## Si(111), with one H on each top Si atom, then modified (added HCl: 5.2 per nm²), recoil ejection of Cl from the surface, kick along the outward normal to the Cl atom, which has 1 Cl-Si bond to the surface and is outermost, 1.15 nm² cell at 0 K, one trajectory after a recoil of 6.204 eV
r²SCAN molecular dynamics results
E_kin,⊥ of the Cl atom at 9.27 fs: 5.25 eV
E_kin,⊥ of the Cl atom at 20.02 fs: 3.80 eV
E_kin,⊥ of the Cl atom at 32.65 fs: 2.58 eV
E_kin,⊥ of the Cl atom at 45.85 fs: 1.75 eV
E_kin,⊥ of the Cl atom at 63.45 fs: 1.24 eV
E_kin,⊥ of the Cl atom at 83.25 fs: 0.99 eV